First-principles data

Within r2SCAN+rVV10, one W adatom on strained Au(111) (ε_xx = ε_yy = +1.5%) is found to have a d_TS(ad–Au), shortest, lowest-barrier hop of 2.56 Å, an adatom height at the transition state of the easiest hop, relative to the clean surface's outermost atom of 1.76 Å, a Bader charge in the transition state (TS) of the easiest hop of 0.73 e and a magnitude of the Hirshfeld atomic spin population N↑ − N↓ of the adatom at the easiest hop's saddle point of 3.42 Bohr magnetons.
Ni on Ti's site in tetragonal SrTiO3 [I4/mcm] (charge -1, spin 1/2, about C1 symmetry, nucleus: O with 1 Ni at 1.90 Å, 1 Ti at 1.99 Å and 4 Sr at 2.65 to 2.77 Å, 1.9 Å from the atom with the most spin) was studied in HSE06 (remark: some of the distortion may be the host's own), where its p-projected spin magnetization within the atom's PAW sphere equals -0.029 electrons.